Computed values

Within r2SCAN on HSE06 geometries, Y on the Zr site neighboring Y on the Zr site (YZr–YZr) in zircon (ZrSiO4) (charge -1, spin 1/2, about Cs symmetry, nucleus: O with 1 Si at 1.60 Å and 2 Zr at 2.15 to 2.30 Å, 2.65 Å from the atom with the most spin, mean of 2 alike) (remark: in a test radical the isotropic part was over 25% off the all-electron value) is found to have a ¹⁷O A_iso of -5.38 MHz and a ¹⁷O dipolar hyperfine coupling T (A∥ = a_iso + 2T) of -9.92 MHz. Within GGA-PBEsol, cobalt in P6_3/mmc, No. 194 (stretched equally in all directions within (0001), thickness unconstrained) is found to have a ΔV/V_0 at 12% biaxial strain of 15.8 %, a ΔV/V_0 at 14% biaxial strain of 17.8 % and a ΔV/V_0 at 16% biaxial strain of 19.2 %. Within HSE06 hybrid DFT, Hg on Ge's site in rutile GeO2 in P42/mnm (net spin 1 μB at charge -1 and 0 μB at charge -2) (remark: such values missed their lab check) is found to have an emission bandwidth at 0 K for hole capture by a center of charge -2 of 0.58 eV. a single Sc_Al defect 5.7 Å beneath the Al-terminated NiAl(100) surface was studied in rev-vdW-DF2, where its h_Sc above the clean-surface top atomic plane equals -5.68 Å, its off-site displacement of Sc equals 0.04 Å, its r(Sc–nearest Ni) equals 2.56 Å, its r(Sc–nearest Al) equals 2.90 Å, its Sc Bader charge equals 1.34 e and its maximal displacement magnitude among host atoms equals 0.11 Å. Interstitial H neighboring P on the C site (H_{i}–P_{C}) in 4H-silicon carbide (at the h site of C, total magnetic moment 0 μ_B for q = +2 and 1 μ_B for q = +1, metastable configuration for q = +2) was studied in HISS (remark: one charge is never the lowest (negative U); the pair isn't bound at some charges; such values missed their lab check), where its vertical absorption energy for exciting an electron from the defect at charge +1 to the conduction band equals 3.67 eV. the gas-phase protolysis MoO2(acac)2 + CH3OH → MoO2(CH3O)(acac) + Hacac (Hacac: acetylacetone (enol), acac: acetylacetonate) was studied in transition-state theory with Eckart tunneling on ωB97M-V//ωB97X-D3(BJ) (remark: this method missed its lab check on rates; overstated, as the saddle lies below the reactants), where its log10 P_rxn (per collision, T = 100 °C, high-pressure limit) equals -4.0, its log10 P_rxn (per collision, T = 200 °C, high-pressure limit) equals -4.4, its log10 P_rxn (per collision, T = 300 °C, high-pressure limit) equals -4.6 and its log10 P_rxn (per collision, T = 400 °C, high-pressure limit) equals -4.7. Within HSE06 at r2SCAN's lattice, Al on Zn's site next to P on Te's site in ZnTe in F-43m (charge 0, C3v symmetry) (remark: the defect has a further local mode, which wasn't calculated; further local modes may be missing) is found to have an Al–P bond length at the defect (64-site supercell, single k-point) of 2.337 Å. An O atom (bonded to 2 W at 2.19 to 2.20 Å and 2 Hf at 2.23 to 2.25 Å; 2.6 Å from the defect's centre; 1.6 Å into the orthorhombic Hf0.5Zr0.5O2 from the electrode's outer plane that the polarization points away from) at an O vacancy (1.4 Å outside the electrode's outer plane that the polarization points away from) in a stack of W(001)/o-Hf0.5Zr0.5O2/W(001) capacitor with an excess of 6.0 O/nm² was studied in LAK ΔSCF on r2SCAN geometries (remark: atoms' shifts narrowly missed their lab check; one small model of the interface; the stack has a lower, rebuilt form; atoms move off their sites; the defect has rebonded away from its first site), where its change in the same atom's O 1s binding energy on introducing the defect equals 0.69 eV. the 2H polytype of WSe2 (P63/mmc) with chlorine replacing 6.25% of the selenium (2.0×10²¹ dopant atoms per cm³) (non-SOC calculation, bulk layered phase, ordered array of charge-neutral dopants, undoped lattice constants from r2SCAN+rVV10) was studied in TASK on r2SCAN+rVV10 geometries (remark: not checked against measurements), where its electron Fermi energy (E_F − E_c) from the unperturbed host band structure at the same carrier concentration equals 0.233 eV and its Fermi-level DOS of the undoped crystal in the rigid-band approximation (RBA) at the same electron density n equals 1.5e+22 per eV per cm³. A Zn atom (bonded to 4 O; 2.46 Å from the defect) at interstitial H (charge +1; as a hydroxyl; nearest metals Zn at 2.5 Å, Zn at 2.5 Å, Zn at 2.7 Å, Zn at 2.7 Å and In at 2.8 Å) in amorphous In-Zn oxide (In:Zn = 1:2) was studied in HSE06 on r2SCAN geometries (remark: such values missed their lab check; a learned potential made the glass), where its nuclear quadrupole coupling constant C_Q of ⁶⁷Zn equals 17.0 MHz. In impurity in iridium oxide in P4_2/mnm, No. 136 (chemical potentials bounded by the elemental phases or spontaneous vacancy formation, competing compounds not considered) was studied in optB86b-vdW on r2SCAN geometries (remark: the same calculation in r2SCAN missed its lab check), where its equilibrium activation energy for diffusion by the Ir vacancy mechanism, relative to its most stable site (Ir-rich limit) equals 7.53 eV and its equilibrium E_a for Ir-vacancy-assisted diffusion from the ground-state site, O-rich equals 4.69 eV. the gas-phase abstraction W((CH3)3CN)2(N(CH3)2)2 + H → W(CH3C(CH2)(CH3)N)((CH3)3CN)(N(CH3)2)2 + H2 was studied in ωB97M-V//ωB97X-D3(BJ), where its Eckart transmission coefficient for the highest-energy transition state at 100 °C equals 3.5, its Eckart transmission coefficient for the highest-energy transition state at 200 °C equals 2.1, its Eckart transmission coefficient for the highest-energy transition state at 300 °C equals 1.7 and its Eckart transmission coefficient for the highest-energy transition state at 400 °C equals 1.5. the reaction Zr(CH3C(CH2)CH3)Cp2Cl* → ZrCp2Cl* + CH3C(CH2)CH3* on Al-terminated D023-ZrAl3(110) was studied in harmonic transition-state theory on r2SCAN+rVV10//rev-vdW-DF2 (remark: the same calculation in rev-vdW-DF2 missed its lab check on barriers; no saddle was found on the path), where its log10 of the rate constant of the forward reaction in s⁻¹ at 200 °C equals 11.5, its log10 of the rate constant of the forward reaction in s⁻¹ at 300 °C equals 12.0, its log10 of the rate constant of the forward reaction in s⁻¹ at 400 °C equals 12.3 and its log10 of the reverse rate constant in s⁻¹ at 300 °C, per site at unit coverages equals 5.8. the reaction cyclo[C(CH2CH)CHCHCHCH]* → cyclo[C(CH2C)CHCHCHCH]* + H* on Ir(100) was studied in optB88-vdW//rev-vdW-DF2 (remark: the same calculation in rev-vdW-DF2 missed its lab check), where its activation energy from the adsorbed reactant equals 0.72 eV. A Ga atom (bonded to 4 O; 3.46 Å from the defect) at interstitial H (charge -1; as H on metal; nearest metals In at 1.8 Å, Zn at 2.1 Å, Ga at 2.7 Å, Zn at 3.1 Å and Ga at 3.5 Å) in amorphous 3:2:1 indium-gallium-zinc oxide was studied in HSE06 on r2SCAN geometries (remark: such values missed their lab check; a learned potential made the glass; usually not the lowest form at this charge), where its C_Q(⁷¹Ga) equals 11.5 MHz. the gas-phase dissociation Cu(dmae)2 → Cu(dmae) + dmae (dmae: 2-dimethylaminoethoxo) was studied in ωB97M-V//ωB97X-D3(BJ) (remark: not checked against measurements), where its BDE at 0 K equals 3.65 eV.